Q: What does r2SCAN+rVV10 give for a Cl atom (bonded to 4 Cu of the surface) of the adsorbed product of the step WCl5 → WCl4* + Cl* on adsorbate-free Cu(100) (coverage = 0.99/nm2) (remark: may be in another magnetic state; the product may have lower forms)?
A: The shortest Cl–Cu bond length to the surface is 2.44 Å, the longest adsorbate–surface Cl–Cu bond is 2.45 Å and the vertical distance above the highest heavy atom of the adsorbate-free surface is 1.7 Å.